DFT results

Calculations on the Si–O complex (Si_Hf–O_i) in monoclinic hafnium(IV) oxide (P2_1/c, no. 14) (charge +1, spin 1/2, about C1 symmetry, nucleus: Hf with 7 O at 2.05 to 2.21 Å, 2.98 Å from the atom with the most spin) with DD-PBE0 on HSE06 geometries yield a net spin on the atom (in its Voronoi cell) of 0.002 electrons. Calculations on B on C's site next to interstitial C in 4H-SiC (P63mc) (4H polytype, charge 0, spin 1/2, on the quasi-cubic site of C, about Cs symmetry, nucleus: Si with 3 C at 1.86 to 1.87 Å and 1 B at 1.87 Å, 2.88 Å from the atom with the most spin) with DD-PBE0 on HSE06 geometries (remark: this charge is never the stable one) yield a net spin on the atom (in its Voronoi cell) of 0.063 electrons. With r2SCAN on HSE06 geometries, we obtain for the In–Zn complex (In_Si–Zn_Si) in elemental silicon-I (charge 0, spin 1/2, about Cs symmetry, nucleus: Si with 3 Si at 2.33 to 2.37 Å and 1 Zn at 2.38 Å, with the most spin, mean of 2 alike) (remark: the cell is far too small for this state) a net spin on the atom (in its Voronoi cell) of 0.088 electrons. With DD-PBE0 on HSE06 geometries, we obtain for the N–Cu complex (N_O–Cu_i) in quartz (silicon(IV) oxide) (P3_221, no. 154) (charge +1, spin 1/2, about C1 symmetry, nucleus: Si with 3 O at 1.60 to 1.64 Å and 1 N at 1.68 Å, 2.77 Å from the atom with the most spin, mean of 2 alike) a net spin on the atom (in its Voronoi cell) of 0.002 electrons. With DD-PBE0 on HSE06 geometries, we obtain for the vacancy–O complex (Vac_Si–O_i) in beta-trisilicon tetranitride (P6_3/m, no. 176) (charge +3, spin 1/2, about C1 symmetry, nucleus: Si with 4 N at 1.71 to 1.89 Å, 2.91 Å from the atom with the most spin) a net spin on the atom (in its Voronoi cell) of 0.011 electrons.